tetragonal Fe$_{3}$Co$_{4}$Ge (P4/mmm, No. 123), at 4 GPa; r²SCAN; change in cell volume -1.926 %